First-principles data

Q: What does ωB97M-V/SMD//B3LYP-D4 give for the second transition state in the aqueous oxidation of the Si-H bond of SiH2F-H by HO2⁻ (3 further explicit waters, etchant at 1 mol/L, multistep oxidation; at this point: H-O forms, Si-H breaks, O-O breaks and H transfer) (remark: probably too high, as this functional overestimates saddles with a long O-O bond)?
A: The Si-H WBO (bond to leaving group) is 0.53, the central Si atomic charge (IAO) is 1.20 e and the IAO charge on the leaving H is -0.16 e.

Task: estimate the ωB97M-V/SMD//B3LYP-D4 result for the intermediate in the aqueous cleavage of the Si-H bond of SiH2(GeH3)-H (a cluster model of SiGe) by HF (3 further explicit waters, etchant at 1 mol/L, associative path; at this point: adduct).
Answer: Si-H WBO (bond to leaving group) 0.89, central Si atomic charge (IAO) 0.71 e, IAO charge on the leaving H -0.20 e and Wiberg bond index of the newly formed Si–F bond 0.31

Task: estimate the ωB97M-V/SMD//B3LYP-D4 result for the transition state in the aqueous oxidation of the Si-H bond of Si(GeH3)(SiH3)2-H (a cluster model of SiGe) by peracetic acid (3 further explicit waters, etchant at 1 mol/L, one-step oxidation; at this point: Si-O forms, H-O forms, Si-H breaks, O-O breaks and 2 H transfers) (remark: probably too high, as this functional overestimates saddles with a long O-O bond).
Answer: Si-H WBO (bond to leaving group) 0.63, central Si atomic charge (IAO) 0.08 e, IAO charge on the leaving H 0.02 e and Si-O Wiberg bond order (forming bond) 0.12

Q: What does ωB97M-V/SMD//B3LYP-D4 give for the first intermediate in the aqueous cleavage of the Si-H bond of Si(SiH3)3-H (a cluster model of silicon) by OH⁻ with N(CH3)4⁺ (3 further explicit waters, etchant at 1 mol/L, its parts already together, associative path; at this point: adduct)?
A: The Si-H WBO (bond to leaving group) is 0.87, the central Si atomic charge (IAO) is 0.40 e, the IAO charge on the leaving H is -0.17 e and the Wiberg bond index of the newly formed Si–O bond is 0.41.

Task: estimate the ωB97M-V/SMD//B3LYP-D4 result for the first transition state in the aqueous cleavage of the Si-H bond of SiH(GeH3)F-H (a cluster model of SiGe) by HF (3 further explicit waters, etchant at 1 mol/L, associative path; at this point: Si-F forms).
Answer: Si-H WBO (bond to leaving group) 0.92, central Si atomic charge (IAO) 0.95 e, IAO charge on the leaving H -0.17 e and Si-F Wiberg bond order (forming bond) 0.15

Q: What does ωB97M-V/SMD//B3LYP-D4 give for the transition state in the aqueous cleavage of the Si-H bond of Si(SiH3)(SnH3)(OH)-H (a cluster model of SiGeSn) by HF2⁻ (3 further explicit waters, etchant at 1 mol/L, direct path with no adduct; at this point: Si-F forms, Si-H breaks and 3 H transfers)?
A: The Si-H WBO (bond to leaving group) is 0.21, the central Si atomic charge (IAO) is 0.95 e, the IAO charge on the leaving H is -0.26 e and the Si-F Wiberg bond order (forming bond) is 0.47.

Q: What does ωB97M-V/SMD//B3LYP-D4 give for the intermediate in the aqueous oxidation of the Si-H bond of Si(OSiH3)(SiH3)(OH)-H (a cluster model of silicon with oxygen) by peracetic acid (3 further explicit waters, etchant at 1 mol/L, multistep oxidation; at this point: adduct)?
A: The Si-H WBO (bond to leaving group) is 0.84, the central Si atomic charge (IAO) is 1.25 e and the IAO charge on the leaving H is -0.23 e.

Task: estimate the ωB97M-V/SMD//B3LYP-D4 result for the intermediate in the aqueous cleavage of the Si-H bond of Si(GeH3)(SiH3)2-H (a cluster model of SiGe) by water (3 further explicit waters, in pure water, associative path; at this point: adduct).
Answer: Si-H WBO (bond to leaving group) 0.91, central Si atomic charge (IAO) 0.50 e, IAO charge on the leaving H -0.14 e and Wiberg bond index of the newly formed Si–O bond 0.48

Task: estimate the ωB97M-V/SMD//B3LYP-D4 result for the second transition state in the aqueous cleavage of the Si-H bond of SiHF2-H by HF2⁻ (3 further explicit waters, etchant at 1 mol/L, associative path; at this point: Si-F forms and H transfer).
Answer: Si-H WBO (bond to leaving group) 0.79, central Si atomic charge (IAO) 1.49 e, IAO charge on the leaving H -0.29 e and Si-F Wiberg bond order (forming bond) 0.20

Q: What does ωB97M-V/SMD//B3LYP-D4 give for the second transition state in the aqueous oxidation of the Si-H bond of SiH(GeH3)2-H (a cluster model of SiGe) by H2O2 (3 further explicit waters, etchant at 1 mol/L, multistep oxidation; at this point: H-O forms, Si-H breaks and O-O breaks)?
A: The Si-H WBO (bond to leaving group) is 0.70, the central Si atomic charge (IAO) is 0.58 e and the IAO charge on the leaving H is -0.12 e.

Q: What does ωB97M-V/SMD//B3LYP-D4 give for the second transition state in the aqueous oxidation of the Si-H bond of Si(SiH3)2F-H (a cluster model of silicon) by H2O2 (3 further explicit waters, etchant at 1 mol/L, multistep oxidation; at this point: H-O forms, Si-H breaks and O-O breaks)?
A: The Si-H WBO (bond to leaving group) is 0.64, the central Si atomic charge (IAO) is 0.87 e and the IAO charge on the leaving H is -0.09 e.

Q: What does ωB97M-V/SMD//B3LYP-D4 give for the first transition state in the aqueous cleavage of the Si-H bond of Si(OSiH3)2(SiH3)-H (a cluster model of silicon's native oxide) by OH⁻ (3 further explicit waters, etchant at 1 mol/L, associative path; at this point: Si-O forms and H transfer)?
A: The Si-H WBO (bond to leaving group) is 0.87, the central Si atomic charge (IAO) is 1.22 e, the IAO charge on the leaving H is -0.18 e and the Si-O Wiberg bond order (forming bond) is 0.11.